Calculated properties

According to PBEsol, tetragonal Ti<sub>2</sub>CrMo (space group #123) (on the lattice of V2CrMo) has a net moment of 0.2 μB per atom.
According to TASK, tetragonal BeMnSe<sub>2</sub> (space group #122) has a net moment of 0.0 μB per atom.
According to LDA, tetragonal Sr<sub>3</sub>TiFe<sub>2</sub>O<sub>9</sub> (space group #123) (+1.6% uniaxial strain along [110]) has a net moment of 0.4 μB per atom.
At the HSE06 level, LaNiO6Cl (space group P312) (remark: not the ground state) shows a net moment of 0.2 μB per atom.
According to LDA, cubic Mn<sub>3</sub>Sn (space group #223) (remark: not the ground state) has a net moment of 0.7 μB per atom.
At the SCAN+rVV10 level, tetragonal FeRhCu (space group #129) (on the lattice of FeRhPd) shows a net moment of 1.1 μB per atom.
According to PBEsol, orthorhombic Co<sub>3</sub>PdPt<sub>2</sub> (space group #38) (spins ferromagnetic) has a net moment of 1.1 μB per atom.
At the OFR2 level, tetragonal Co<sub>5</sub>Ni<sub>4</sub> (space group #139) shows a net moment of 1.2 μB per atom.
According to BLYP, cubic TiAu<sub>3</sub> (space group #221) has a net moment of 0.0 μB per atom.
At the PBEsol level, Ni2RuTaO6 (space group R3) shows a net moment of 0.1 μB per atom.
At the r2SCAN level, tetragonal Co<sub>2</sub>PdFe<sub>4</sub> (space group #107) (-0.8% biaxial strain in the (110) plane) shows a net moment of 2.2 μB per atom.
According to PBEsol+U, Na2US3 (space group C2/m) has a net moment of 0.3 μB per atom.